Simulation summary

Within r2SCAN, monoclinic sodium lithium neptunium sulfide (Na3LiNp2S6) (C2/m) is found to have a hole mass (along b) of 7.3 m_e, a hole mass (at 5° from [10−1]) of 17 m_e and a hole mass (at 4° from [101]) of 29 m_e.